Computed values

Nb2WZn in No. 123 | PBEsol | formation energy -0.02 eV/atom
Sc2NiSb in No. 38 | LDA | formation energy -0.70 eV/atom
YZnPO in No. 166 | PBEsol | formation energy -1.94 eV/atom
Cu2Ge4Sb5As in No. 8 | r2SCAN+SOC | formation energy 0.05 eV/atom
PdAuAgSn in No. 119 | MS2 (remark: doubtful: it includes the strain energy of another functional's geometry) | formation energy -0.26 eV/atom
Ba2PtO4 in Pbam | r2SCAN+rVV10 | formation energy -1.98 eV/atom
K2AgSb in No. 63 | rev-vdW-DF2 | formation energy -0.41 eV/atom
AuPSeS in No. 1 | vdW-DF3-opt1 | formation energy -0.09 eV/atom